First-principles data

Formula	Space group	System	Method	Result
NiGe	C2/m	+0.5% biaxial strain in the (001) plane	r2SCAN+rVV10	average DOS within approximately ±0.2 eV of the Fermi level 0.362 states/eV per atom; E(ε) − E(0) 0.503 meV per atom; average in-plane stress (tensile positive) 1.347 GPa
Ag3AuSb4Te4	P-1	P-1 order with 50% unlike pairs	PBEsol	average DOS within approximately ±0.4 eV of the Fermi level 0.301 states/eV per atom; ΔE vs. Cm order -0.904 meV per atom